DFT results

oxygen vacancy with 2 adjacent Hf replaced by 2 Al near the interface between amorphous HfO₂ and amorphous In₂O₃, within non-crystalline HfO₂, 2.0 Å from interface no. 1 by TASK (remark: one site in one model; the defect moves or rebonds away from this site; a nearby site is lower; a lower state of another sort isn't counted; includes a wider rearrangement of the stack; involves a charge at which the stack's own anions bond to each other; the same calculation in HSE06 missed its lab check) => +2/0 trap level above the valence band edge of amorphous In₂O₃ 0.66 eV